Simulation summary

ScNbP (Pnma, #62), Be_i defect | r2SCAN meta-GGA | binding energy Eb of one inserted Be atom -2.13 eV | relaxation volume of one Be interstitial 11.1 Å³ | total magnetic moment of the cell with one extra Be atom relative to the pristine cell 0.00 Bohr magnetons
pyrochlore Lu2Ru2O7, Be_i defect | r2SCAN meta-GGA (remark: may include the filling of a band) | binding energy Eb of one inserted Be atom 0.86 eV